Task: estimate the HSE06 result for O on C's site next to S on C's site in 4H-SiC (P63mc) (4H polytype, charge +1, spin 1/2, on the hexagonal site of C and the hexagonal site of C, about C1 symmetry, nucleus: Si with 1 O at 1.81 Å and 3 C at 1.84 to 1.87 Å, with the most spin) (remark: probably depends on the cell's size; sensitive to the k-mesh; rough, as it's sensitive to the k-mesh; the isotropic part lacks core polarization).
Answer: ²⁹Si A-tensor principal component of least magnitude -4.32 MHz, intermediate-magnitude principal value of the ²⁹Si hyperfine tensor -5.59 MHz and silicon-29 hyperfine interaction along the principal axis of strongest coupling -38.6 MHz